[r2SCAN + SOC] CdGa4As4Se in R3m, rhombohedral (remark: The undoped crystal's own electrons and holes change the coefficient by 10 μV/K or more up to 10¹⁸ per cm³ at 900 K, and the second set's often at heavier doping and lower temperature too. Those values hang on the gap, and on giving electrons and holes the same relaxation time. r2SCAN usually makes a gap too narrow. HSE06 gives these bands a gap of 1.04 eV): intrinsic carrier concentration n_i at T = 600 K = 1e+16 cm⁻³, intrinsic carrier concentration n_i at T = 900 K = 1.8e+17 cm⁻³
[r2SCAN + SOC] CsAg3Se2 in C2/m (remark: The undoped crystal's own electrons and holes change the coefficient by 10 μV/K or more up to 10¹⁸ per cm³ at 600 K and up to 10¹⁹ at 900 K, and the second set's often at heavier doping and lower temperature too. Those values, of which some even have their sign reversed, hang on the gap, and on giving electrons and holes the same relaxation time. r2SCAN usually makes a gap too narrow. HSE06 gives these bands a gap of 0.94 eV): intrinsic carrier concentration n_i at T = 300 K = 8.1e+14 cm⁻³, intrinsic carrier concentration n_i at T = 600 K = 3.1e+17 cm⁻³, intrinsic carrier concentration n_i at T = 900 K = 3e+18 cm⁻³
[HSE06 + SOC] Sr2CaP4 in Fdd2, orthorhombic: intrinsic carrier concentration n_i at T = 900 K = 2.9e+16 cm⁻³
[r2SCAN + SOC] Zn2Sn2SbP3 in C2, monoclinic (remark: The undoped crystal's own electrons and holes change the coefficient by 10 μV/K or more up to 10¹⁸ per cm³ at 900 K, and the second set's often at heavier doping and lower temperature too. Those values hang on the gap, and on giving electrons and holes the same relaxation time. r2SCAN usually makes a gap too narrow. HSE06 gives these bands a gap of 1.00 eV): intrinsic carrier concentration n_i at T = 600 K = 1.8e+16 cm⁻³, intrinsic carrier concentration n_i at T = 900 K = 4.3e+17 cm⁻³